Simulation summary

Calculations on VFe7RuPd intermetallic (space group P4mm) with r²SCAN (remark: the magnetic order is undecided) yield a largest atomic magnetic moment of 3.15 μ_B, a magnetic polarization J of 0.00 T, a spin polarization ratio at the Fermi energy (absolute value) of 0.00 % and an E(lowest non-FM order) − E(FM) of 0.0 meV per magnetic atom.
With r²SCAN, we obtain for the barium chromium sulfide BaCr4S7 (space group P2_1/c) a largest atomic magnetic moment of 2.69 μ_B, a magnetic polarization J of 0.00 T and an E(lowest non-FM order) − E(FM) of -46 meV per magnetic atom.
With r²SCAN, we obtain for Fe7Co11 intermetallic (space group P4/mmm) a largest atomic magnetic moment of 3.02 μ_B, a magnetic polarization J of 2.32 T, a spin polarization ratio at the Fermi energy (absolute value) of 42 % and an E(lowest non-FM order) − E(FM) of 95 meV per magnetic atom.
With HSE06, we obtain for the sodium silver oxide NaAg3O4 (space group Pm-3n) a largest atomic magnetic moment of 0.08 μ_B and a magnetic polarization J of 0.06 T.
With r²SCAN, we obtain for the manganese vanadium oxide Mn3V3O8 (space group P-1) a largest atomic magnetic moment of 3.90 μ_B, a magnetic polarization J of 0.31 T and an E(lowest non-FM order) − E(FM) of -36.5 meV per magnetic atom.
With r²SCAN, we obtain for WCo intermetallic (space group P6_3/mmc) (remark: the magnetic order is undecided) a largest atomic magnetic moment of 0.73 μ_B, a magnetic polarization J of 0.00 T, a spin polarization ratio at the Fermi energy (absolute value) of 0.00 % and an E(lowest non-FM order) − E(FM) of -1 meV per magnetic atom.
Calculations on the copper iridium oxide Cu3Ir4O12 (space group Im-3) with r²SCAN (remark: the magnetic order is undecided) yield a largest atomic magnetic moment of 0.43 μ_B, a magnetic polarization J of 0.30 T, a spin polarization ratio at the Fermi energy (absolute value) of 10 % and an E(lowest non-FM order) − E(FM) of 0.0 meV per magnetic atom.
Calculations on Sr4PaN4 (space group C2/m) with r2SCAN+rVV10 yield a largest atomic magnetic moment of 0.04 μ_B, a magnetic polarization J of 0.00 T and a spin polarization ratio at the Fermi energy (absolute value) of 0.00 %.
Calculations on BiFe(BO3)2 (space group R-3) with r2SCAN+U yield a largest atomic magnetic moment of 4.07 μ_B, a magnetic polarization J of 0.00 T and an E(lowest non-FM order) − E(FM) of -9 meV per magnetic atom.
With r²SCAN, we obtain for WC-type tantalum carbide (remark: the magnetic order is undecided) a largest atomic magnetic moment of 0.26 μ_B, a magnetic polarization J of 0.33 T, a spin polarization ratio at the Fermi energy (absolute value) of 10 % and an E(lowest non-FM order) − E(FM) of 0.5 meV per magnetic atom.
With r²SCAN, we obtain for full-Heusler HfMnRh2 a largest atomic magnetic moment of 4.10 μ_B, a magnetic polarization J of 0.91 T, a spin polarization ratio at the Fermi energy (absolute value) of 7 % and an E(lowest non-FM order) − E(FM) of 81 meV per magnetic atom.
Calculations on Y2Mn2B7C (space group Pmc21) with r²SCAN yield a largest atomic magnetic moment of 2.56 μ_B, a magnetic polarization J of 0.00 T, a spin polarization ratio at the Fermi energy (absolute value) of 0.00 % and an E(lowest non-FM order) − E(FM) of -7 meV per magnetic atom.